{"formula": "Ba4As2P", "sg": "I-42d, No. 122", "xc": "r²SCAN+rVV10", "heat of formation [eV atom⁻¹]": -1.3}
{"formula": "HfMn3", "sg": "P3m1", "xc": "DFT-r2SCAN", "heat of formation [eV atom⁻¹]": -0.1}
{"formula": "Cs3RbTl2Br6", "sg": "C2/m, No. 12", "xc": "r²SCAN+rVV10", "heat of formation [eV atom⁻¹]": -1.6}
{"formula": "KCuMnTe3", "sg": "P21/m", "xc": "r²SCAN+rVV10", "heat of formation [eV atom⁻¹]": -0.6}
{"formula": "BaTiGe2O7", "sg": "C2, No. 5", "xc": "DFT-r2SCAN", "heat of formation [eV atom⁻¹]": -2.5}
{"formula": "Tl2PuTa3O12", "sg": "R-3m, No. 166", "xc": "r²SCAN+U", "heat of formation [eV atom⁻¹]": -2.6}
{"formula": "Ba2BiCuO6", "sg": "I4/mmm, No. 139", "xc": "DFT-r2SCAN", "heat of formation [eV atom⁻¹]": -1.8}
{"formula": "PtAg5", "sg": "P4/mmm, No. 123", "xc": "DFT-r2SCAN", "heat of formation [eV atom⁻¹]": 0.0}